- Ba2Ti13O22 (P21): r2SCAN+U linear pressure coefficient of Eg -18.2 meV/GPa, calculated volume deformation potential of the band gap aV 2.80 eV, calculated derivative of the smallest direct gap with respect to ln V 3.33 eV, logarithmic volume derivative of the magnetic moment 1.04, bulk modulus 154 GPa
- anti-Ruddlesden-Popper Ba4Sb2O: r2SCAN+rVV10 linear pressure coefficient of Eg -43.9 meV/GPa, calculated volume deformation potential of the band gap aV 1.74 eV, calculated derivative of the smallest direct gap with respect to ln V 1.74 eV, bulk modulus 39.6 GPa